Simulation summary

| compound | symmetry | case | method | remark | enthalpy of formation [eV per atom] | lab value |
|---|---|---|---|---|---|---|
| indium gallium aluminum arsenide In₂GaAl₃As₆ | Cm, monoclinic | - | MACE-MPA-0 (machine-learned potential) | - | -0.4 | - |
| Ga₄AlP₂Bi₃ | R3m, rhombohedral | - | r²SCAN+rVV10 | doubtful: it includes the strain energy of another functional's geometry | -0.1 | - |
| strontium manganese cobalt oxide Sr₂MnCoO₆ | P4/mmm, tetragonal | - | DFT (PBEsol) | - | -2.1 | - |
| gamma′-tetracobalt nitride | - | - | DFT (PBEsol) | - | 0.0 | - |
| HfWVC3 | P-3m1 | P-3m1 order with 0% unlike pairs | PET-OMat-S (machine-learned potential) | - | -0.4 | - |
| AgLi | P4/mmm | - | DFT-LDA | - | -0.2 | - |
| Sb₃B₅N₈ | P3m1, trigonal | - | r²SCAN+D3(BJ) | doubtful | 0.1 | - |
| copper germanide CuGe₂ | I4/mmm, tetragonal | - | PET-OMat-S (machine-learned potential) | - | 0.3 | - |
| HgZnO2 | P3m1 | - | DFT (PBE) | - | -0.7 | - |
| cadmium tin selenide CdSn₅Se₆ | Cmm2, orthorhombic | - | DFT (PBEsol) | doubtful: it includes the strain energy of another functional's geometry | -0.3 | - |
| HfNbSi₂O₈ | I-4, tetragonal | - | DFT (PBEsol) | - | -2.9 | - |
| La₂Pt₃Pd₃ intermetallic | P-4m2, tetragonal | - | AM05 | doubtful: it includes the strain energy of another functional's geometry | -0.8 | - |
| Hf₂Ag intermetallic | Cmcm, orthorhombic | - | DFT (PBE) | - | 0.1 | - |
| Hf₂N₂O | P2₁/m, monoclinic | - | WC | doubtful: it includes the strain energy of another functional's geometry | -2.5 | - |
| WTiCSi | R3m | - | PET-MAD-S 1.6 (machine-learned potential) | - | -0.4 | - |
| chromium tungsten antimonide Cr₃WSb₄ | P2/m, monoclinic | - | DFT (PBEsol) | - | 0.3 | - |
| CoNiSn₄ intermetallic | P4/mmm, tetragonal | - | r²SCAN+rVV10 | doubtful: it includes the strain energy of another functional's geometry | -0.1 | - |
| Ga₃As₂Bi | I-4m2, tetragonal | - | PBE+D3(BJ) | - | -0.1 | - |
| ZnSnBi₂ intermetallic | R3m, rhombohedral | - | r2SCAN meta-GGA | doubtful: it includes the strain energy of another functional's geometry | 0.1 | - |
| Sc₂Nb₂AuAg intermetallic | P1, triclinic | P1 order | DFT (PBE) | - | -0.1 | - |
| ordered HfSSe₀.₅Te₀.₅ | Cm, monoclinic | - | revTPSS | doubtful: it includes the strain energy of another functional's geometry | -1.3 | - |
| Fe9Co3O16 | P-4m2 | - | PBE+U | - | -1.6 | - |
| L12 titanium trialuminide | - | - | DFT (PBEsol) | - | -0.4 | TiAl3 (DO22, I4/mmm): formation enthalpy = -146.4 kJ/mol (298 K) |
| calcium scandium tantalum oxide Ca₂ScTaO₆ | P4/mmm, tetragonal | - | DFT (PBEsol) | - | -3.2 | - |